Computed values

Calculations on NaAgAl2O4 [Pc] with HSE06 hybrid DFT yield a computed energy gap of 3.25 eV.